Simulation summary

According to rVV10, a NaAuI3(100) slab in C2/m (11.0 Å thick film) (remark: doubtful: it includes the strain energy of another functional's geometry) has a surface energy of 0.19 J/m².
According to MACE-MPA-0 (machine-learned potential), ZnTa2O6 (zinc tantalate) in Imm2 (remark: without LO-TO splitting) has a highest zone-center phonon of 890 cm⁻¹.
At the DFT (r2SCAN) level, an ordered InP0.4As0.6(100) slab in C2 (14.2 Å thick film) shows an ionization energy of 4.80 eV.
At the DFT (r2SCAN) level, MgAlInTe4 in Ama2 shows a volume of 34.4 Å³ per atom.
According to rev-vdW-DF2, a 2D form of NbMo2S5Se in Cm (1 layer thick) (remark: doubtful) has a work function of 5.85 eV.
At the HSE12s level, a thin film exposing the (101) face of Mg5Zr4 (approximately 8 Å in thickness, {103}-oriented in the parent tetragonal frame, zinc in place of the outermost magnesium) shows a calculated band gap of 0.00 eV.
At the MS-PBEl level, L12 MnNi3 in Pm-3m shows a density of states within about 0.4 eV of the Fermi level of 0.703 states/eV per atom, a spin polarisation near the Fermi level of -2.88 % and a largest spin moment on one atom of 3.556 μB. In the lab, MnNi3 (Pm-3m) shows an ordered moment of 3.18 μB (for Mn, ordered alloy, average Mn moment).
According to HISS, a TaNiSi(10-10) slab in P-62m (21.2 Å thick film) (remark: doubtful: it includes the strain energy of another functional's geometry) has a surface energy of 3.07 J/m².
At the DFT (r2SCAN) level, BaPdAlSi2 in I-4m2 shows a density of states within about 0.4 eV of the Fermi level of 0.271 states/eV per atom.
According to DFT (PBEsol), Pt4Pd3Al in I4/mmm has a density of states within about 0.4 eV of the Fermi level of 0.943 states/eV per atom.
According to EAM (force field), a PtNi3Al6(11-20) slab in P3m1 (4.1 Å thick film) has a surface energy of 1.12 J/m².
According to vdW-DF3-opt2, stannite Cu2ZnGeSe4 in I-42m (remark: doubtful: it includes the strain energy of another functional's geometry) has a formation energy of -0.32 eV per atom.